Computed values

Task: estimate the ωB97X-D3(BJ) result for gaseous AsBr3 (name: arsenic tribromide).
Answer: As-Br distance (center to ligand) 2.314 Å and Br-As-Br angle 99 degrees